| Formula | Symmetry | Method | Debye characteristic temperature from elastic data [K] | expt. |
|---|---|---|---|---|
| Ge2NPO | Cc | GGA-PBEsol | 391.2 | - |
| 3C-SiC | F-43m | MACE-MPA-0 (machine-learned potential) | 1065 | Debye temperature = 1200 K (3C, 300 K) |
| AlIn₂BP₄ | Cm | PET-OMat-S (machine-learned potential) | 385.0 | - |
| zinc-blende Si₀.₅Ge₀.₅ | - | PET-OMat-S (machine-learned potential) | 438.8 | - |